Simulation summary

Nb diffusion along the Σ7 (21-30)[0001] symmetric tilt grain boundary in hcp Ru / RPBE (remark: the same calculation in r2SCAN missed its lab check) / energy of the substitutional Nb above the most stable state of Nb there: 0.00 eV / energy of the pair of substitutional Nb and a vacancy on Ru sites above the most stable state of Nb there: 1.21 eV / energy of the Nb interstitial or interstitialcy above the most stable state of Nb there: 1.06 eV